DFT results

Si(111):H with one H per top Si, etch step (*Si)2Si(OH)2 + HF(g) → (*Si)SiF(OH)2 + *SiH (HF breaking the Si-Si back bond; once the site has reacted with 1 H2O), 1.15 nm² cell by r2SCAN+rVV10 → ZPE(TS) − ZPE(adsorbed state) -0.16 eV, ΔZPE of the transition state relative to the separated reactants -0.06 eV, ZPE contribution to the adsorption energy of the unreacted adsorbed state 0.1 eV, ΔE$_{ZPE}$ for the reaction, from isolated reactants to product 0.02 eV
biaxially strained (+3.0%) clean Si(001)-(2×1), reaction As (second layer) + Si (top layer) → As (top layer) + Si (second layer) (direct exchange between the top two layers; the two bonded atoms swap places directly, with no adatom or vacancy to help), 2.51 nm² cell by r2SCAN+rVV10 (remark: a bare dimer is flat rather than buckled in some state; a structure isn't fully relaxed; its electronic state is in doubt; on this stretched face a flat dimer may be lower) → E$_{ZPE}$(TS) − E$_{ZPE}$(initial state) -0.02 eV, change in zero-point energy on reaction 0.02 eV